First-principles data

magnesium oxide (MgO), Ti_Mg-Li_Mg complex, charge 0, spin 1/2, about Cs symmetry, nucleus: O with 1 Ti at 2.05 Å, 4 Mg at 2.06 to 2.11 Å and 1 Li at 2.21 Å, 2.05 Å from the atom with the most spin
functional: HSE06 hybrid DFT
isotropic hyperfine interaction with the oxygen-17 nucleus: 1.20 MHz
electron–nuclear dipolar coupling constant T for ¹⁷O (A∥ = A_iso + 2T): -4.63 MHz
¹⁷O quadrupolar coupling constant CQ: -0.93 MHz
ηQ: 0.27
∫(ρ↑ − ρ↓) dV over the atom's Voronoi cell: 0.029 electrons
Np↑ − Np↓ in the atom's PAW sphere: 0.011 electrons

layered hexagonal (held flat) GaN with Mg on 16.7% of the cation sites and Hf on 16.7% of the cation sites, clamped to the wurtzite phase's (0001) plane at +2% biaxial strain, one quasi-random Ga32Mg8Hf8N48 cell
functional: HSE06 on r2SCAN+rVV10 geometries
remark: not checked against measurements
highest occupied level with respect to that of the wurtzite film, using the anions for alignment: 0.50 eV
energy of the lowest unoccupied state measured from the wurtzite film's, with the anions as the common reference: 0.37 eV

polar o-HfO2 co-doped on the cation sublattice with Ba (3.12%) and W (3.12%), stress-free, one quasi-random Hf30BaWO64 cell
functional: r2SCAN+rVV10
average AIM (Bader) charge of Ba: 1.54 e
average AIM (Bader) charge of Hf: 2.73 e
average AIM (Bader) charge of W: 3.13 e
average AIM (Bader) charge of O: -1.35 e

polar Pca2₁ Hf0.5Zr0.5O2 containing Tb on 12.5% of cation sites together with compensating O-site vacancies on 3.12% of O sites, stress-free, one quasi-random Hf14Zr14Tb4O62 cell
functional: HSE06 on r2SCAN+rVV10 geometries
remark: not checked against measurements; 4f levels left out
calculated Eg (counting any defect levels): 5.3 eV

Si₂Ge≡Ge• centre near the SiO2/relaxed Si0.25Ge0.75(001) interface, 0.9 Å into the Si0.25Ge0.75 from interface 1, total charge 0, reaction: Ge-H → H in one of that atom's back bonds
functional: HSE06 hybrid DFT
remark: one path at one site in one model; the products have a lower arrangement; this method missed its lab check
reverse activation energy: 0.25 eV
energy change of the reaction (products minus reactants): 1.39 eV

pseudomorphic Si0.75Ge0.25 on Si(001), Si atom (bonded to 3 Si at 2.35 to 2.40 Å; 2.1 Å from the defect's centre; 7.6 Å into the Si from the other interface) at a Si vacancy (charge -1; spin moment 1 μB; 7.5 Å into the Si from the interface) in a stack
functional: PBEsol ΔSCF on HSE06 geometries
remark: atoms' shifts narrowly missed their lab check; one small model of the interface; the mean of any spin-split line; includes a move of the unpaired electrons, which photoemission may not show; the frozen core made Si's shifts 12% too large in test molecules; includes this model's interface dipole
Si 2p binding energy shift referenced to the average in the interior of defect-free Si0.75Ge0.25: -0.83 eV

tungsten mononitride (WN) [No. 221], point defect Ge_W, rich limits set by the pure elements or spontaneous vacancies, ignoring other compounds
functional: optB86b-vdW on r2SCAN geometries
remark: not checked against measurements
solution energy of Ge under W-rich conditions, relative to bulk Ge: 3.87 eV
solution energy of Ge under N-rich conditions, relative to bulk Ge: 2.79 eV

CH2CHCHN(CH2)CH2/Si-terminated NiSi2(111) with an O precoverage of 7.8 nm⁻², 1.15 nm² cell
functional: r2SCAN+rVV10//rev-vdW-DF2
remark: the same calculation in rev-vdW-DF2 missed its lab check on clean surfaces; the surface itself rearranges; the layer rearranges into a lower form than its reference; an adsorbed state may be short-lived; the search may have missed a lower arrangement of the layer; may include a further rebuilding of the surface
formation energy E_f with respect to gaseous CH4, NH3 and H2: 5.52 eV
change in adsorption energy relative to the clean surface (positive = weaker binding): 0.05 eV

carbon (C) [No. 227], Mg_C-Be_C complex, charge +1, spin 1/2, about Cs symmetry
functional: PBEsol on HSE06 geometries
sum of Be atomic spin populations: 0.00 electrons
sum of C atomic spin populations: 0.95 electrons
sum of Mg atomic spin populations: 0.05 electrons

ordered Hf0.5Zr0.5O2 [No. 7], O_i-Ta_Hf complex, an ordered alloy, in its lowest form at each charge
functional: HSE06 hybrid DFT
remark: the supercell may bias an open shell's anisotropy; not checked against measurements
change in charged-state formation energy at EF = VBM, q = -2, hydrostatic ΔV/V = -1.5%: 111 meV
change in charged-state formation energy at EF = VBM, q = -2, hydrostatic ΔV/V = +1.5%: -117 meV
change in defect formation energy at -2% biaxial strain in the (001) plane for charge state -2, with the Fermi level at the VBM: -136 meV
change in defect formation energy at +2% biaxial strain in the (001) plane for charge state -2, with the Fermi level at the VBM: -25 meV
formation energy relative to the unstrained crystal at -1% strain under [100] uniaxial stress, charge -2, Fermi energy at the valence band edge: -36 meV
formation energy relative to the unstrained crystal at +1% strain under [100] uniaxial stress, charge -2, Fermi energy at the valence band edge: 12 meV

InGaZnO4 [P2/m], Al on Zn's site next to a vacancy of In, with its cations ordered, on the In site with 6 O neighbours at a mean 2.19 Å, net spin 1 μB at charge +1 and 2 μB at charge 0, in a metastable form at charge +1
functional: DD-r2SCAN
remark: the same atoms are lower as another defect; may be a broken-symmetry spin state; one charge is never the lowest (negative U); the spin is unsure
offset ΔQ of the potential energy curve minima for charge states +1 and 0: 3.50 amu^½ Å
peak atomic displacement for the +1/0 charge-state pair: 0.22 Å

HfO2/SiO2 on Si(001), O vacancy (charge +2; 0.1 Å into the amorphous HfO2 from the SiO2/HfO2 interface nearest the channel's upper face; nearest its centre are O at 0.7 Å, Hf at 2.2 Å and Hf at 2.3 Å) in a stack
functional: PBEsol on HSE06 geometries
remark: atoms' shifts narrowly missed their lab check; one small model of the interface; includes a wider rearrangement of the stack; atoms move off their sites
change in initial-state O 1s binding energy caused by the defect at one atom 3.2 Å from its centre: 0.34 eV
change in initial-state O 1s binding energy caused by the defect at one atom 3.3 Å from its centre: 0.37 eV
change in initial-state Si 2p binding energy caused by the defect at one atom 3.4 Å from its centre: 0.26 eV
change in initial-state O 1s binding energy caused by the defect at one atom 3.6 Å from its centre: 0.08 eV